compound & symmetry & functional & remark & CBM effective mass [mₑ] \\
\hline
cubic K$_{2}$CaMgF$_{6}$ & Fm-3m & DFT-LDA & - & 0.53 \\
Cd$_2$MgPbTeSSe$_2$ & P1 & EV93 & - & 0.35 \\
SrZn2TeO6 & R-3 & r2SCAN meta-GGA & - & 0.39 \\
monoclinic LuAsS$_{2}$ & Cm & DFT-LDA & - & 0.40 \\
BaSrAl4O8 & P-31m & r²SCAN+D4 & - & 0.41 \\
trigonal TlHgInCl$_{6}$ & P312 & r2SCAN meta-GGA & - & 0.77 \\
CsAcTeSe & R3m & AM05 & - & 0.57 \\
Hf2TiS5Se & Cm & optB88-vdW & doubtful & 0.64 \\
rhombohedral Y$_{2}$Sc$_{2}$InN$_{5}$ & R3m & r²SCAN+D3(BJ) & - & 0.38 \\
monoclinic HgZn$_{4}$SeTe$_{4}$ & Cm & r2SCAN meta-GGA & - & 0.09 \\
cubic Cs$_{3}$TeO$_{4}$H & P-43m & AM05 & - & 1.29 \\
rhombohedral Sr$_{2}$LiO$_{2}$Br & R-3m & DFT (PBEsol) & - & 0.44 \\
SnGeSi2O8 & C2/m & DFT-LDA & - & 0.33 \\
orthorhombic ScPb$_{2}$NbO$_{6}$ & Amm2 & DFT-LDA & doubtful & 1.16 \\
monoclinic BeZnCd$_{4}$S$_{6}$ & Cm & SG4 & - & 0.17 \\
KTaF6 & R-3 & TM & doubtful & 7.26 \\